Computed values

compound; case; functional; mean surface energy [J/m²]; mean tensile surface stress averaged over directions [N/m]
(100) L12 HoAl3 surface; terminated by 2 Al over HoAl and, on the other side, terminated by HoAl over 2 Al; r²SCAN; 1.33; 1.9